DFT results

Task: estimate the DFT (PBEsol) result for TiPtSi2 (Pmn2_1).
Answer: density of states within about 0.2 eV of the Fermi level 0.425 states/eV per atom

Task: estimate the HISS result for the Sc4Ag2CuAl (11-20) surface (R-3m) (t_film = 9.5 Å) (remark: doubtful: it includes the strain energy of another functional's geometry).
Answer: surface energy 1.34 J/m2

Q: What does DFT-LDA give for a neutral tin vacancy (VSn) (site 2 of 2) in SnSi5 (P3m1) (36-site supercell) (remark: doubtful: a label or description may not fit the structure that was computed)?
A: The density of states within about 0.4 eV of the Fermi level is 0.167 states/eV per atom.

Q: What does HSE06 hybrid DFT give for the NaCaClBr2 (100) surface (Cmcm) (t_film = 6.2 Å)?
A: The surface energy is 0.30 J/m2.

Q: What does r²SCAN+SOC give for a substitutional silicon impurity at the arsenic site (SiAs) in Ta4AuC2As (P-6m2) (on 1 of 4 sublattice sites)?
A: The density of states within about 0.4 eV of the Fermi level is 0.343 states/eV per atom.

Q: What does r2SCAN meta-GGA give for KInBr3 (R3)?
A: The formation energy is -1.46 eV/atom.

Task: estimate the r2SCAN meta-GGA result for a substitutional arsenic impurity at the silicon site (AsSi) (next to 3 Mo, 5 Si and 2 W) in ordered W0.75Mo0.25Ge0.5Si1.5 (C2/m) (on 1 of 18 sublattice sites).
Answer: lattice constant a 8.548 Å, lattice constant b 3.247 Å, lattice constant c 12.55 Å, mean distance from the doped site to its 10 nearest neighbours 2.662 Å and change in volume per atom 0.680 %

Task: estimate the HISS result for the (010) surface of GaTaO4 (Pbcn) (5.8 Å film).
Answer: ionization energy 9.37 eV